Computed values

ScCrInC [P-6m2] by PET-OMat-S (machine-learned potential) (remark: without LO-TO splitting) → highest optical phonon frequency at Γ 588 1/cm
CsNdNi4As4 [C2/m] by MACE-MPA-0 (machine-learned potential) (remark: without LO-TO splitting) → highest optical phonon frequency at Γ 234 1/cm
CuPt-ordered InGaAs2 [R3m], -2% biaxial strain in the (0001) plane by DFT-PBEsol (remark: without LO-TO splitting) → highest optical phonon frequency at Γ 250 1/cm
Al2GaSb2As [Cm] by SevenNet-l3i5 (machine-learned potential) (remark: without LO-TO splitting) → highest optical phonon frequency at Γ 325 1/cm